DFT results

Q: What does linear response in r2SCAN give for La3ZrO (space group Pm-3m)?
A: The total EPC strength is 0.70.

Q: What does DFT (r2SCAN) give for InGa3Se4 (space group P63mc)?
A: The net magnetic moment μ is 0.00 μB per atom.

Task: estimate the DFT (r2SCAN) result for Dy3Co2Ga9 (space group Immm).
Answer: density ρ 8.60 g/cc, signed distance to the hull of all other phases (positive above) 23 meV atom⁻¹ and density of states at the Fermi energy 0.19 per eV per atom

Task: estimate the DFT (r2SCAN) result for ordered HgTe0.2Se0.8 (space group I-4).
Answer: V/N 30.6 Å3/atom